| Compound | Symmetry | System | Method | Remark | Result |
|---|---|---|---|---|---|
| BaAl₂Te₄ | P4/nbm | Ni on the Al site (Ni(Al)), multiplicity 2, Wyckoff letter c, fractional position 0.75, 0.25, 0 | HSE06 | - | ε(+/0) − E_v 0.07 eV; E_c − ε(+/0) 2.18 eV; ε(0/-) − E_v 0.66 eV; E_c − ε(0/-) 1.59 eV; ε(-/2-) − E_v 2.23 eV; E_c − ε(-/2-) 0.02 eV |
| Mg2OSe | Pmmn | N on O's site | HSE06 | further charges may be stable | ε(+/-) − E_v 0.67 eV; E_c − ε(+/-) 2.90 eV |
| fergusonite lutetium orthoniobate | C2/c | W on the Nb site (W(Nb)) | HSE06 | - | ε(+/0) − E_v 3.79 eV; E_c − ε(+/0) 1.43 eV; ε(0/-) − E_v 4.67 eV; E_c − ε(0/-) 0.55 eV |
| Bi₂(SeO₃)₃ (bismuth(III) selenite) | P2₁/c | N on the O site (N(O)), Wyckoff position 4e at (0.49, 0.03, 0.3) | r2SCAN with HSE06 band edges | - | ε(+/0) − E_v 0.73 eV; E_c − ε(+/0) 4.04 eV; ε(0/-) − E_v 1.54 eV; E_c − ε(0/-) 3.24 eV |
| TlBiS₂ (thallium bismuth disulfide) | R3̄m | Tl vacancy (V(Tl)) | r2SCAN+rVV10 with HSE06 band edges | - | ε(0/-) − E_v 0.00 eV; E_c − ε(0/-) 0.83 eV |
| KZn₄P₃ | R3̄m | K vacancy (V(K)) | HSE06 | - | ε(0/-) − E_v 0.01 eV; E_c − ε(0/-) 1.19 eV |
| CdZnSi2P4 | I-4 | Li on Cd's site | HSE06 | - | ε(0/-) − E_v 0.04 eV; E_c − ε(0/-) 2.09 eV |
| Ba3Sn2P4 | P21/c | S on P's site, site 4e at 0.07 0.68 0.2 | DD-RSH-CAM | further charges may be stable | ε(+/-) − E_v 1.32 eV; E_c − ε(+/-) 0.10 eV |